Calculated properties

When ScHf2Ir9 in No. 123 is calculated with DFT-r2SCAN, the energy of formation is -0.8 eV per atom. When RhPt7Bi2Sb2 in No. 139 is calculated with DFT-r2SCAN, the states at the Fermi level is 0.65 per eV per atom.